Simulation summary

Formula, Case, Theory, Remark, Isotropic ²⁹Si hyperfine coupling a [MHz], Axial ²⁹Si hyperfine coupling b (A∥ = a + 2b) [MHz]
diamond cubic Si, "Fe–B defect pair (Feᵢ–B_Si), charge +1, spin 2, about Cs symmetry, nucleus: Si with 4 Si at 2.37 to 2.45 Å and 1 Fe at 2.49 Å, 2.49 Å from the atom with the most spin", PBEsol on HSE06 geometries, the isotropic part lacks core polarization, -2.79, -1.38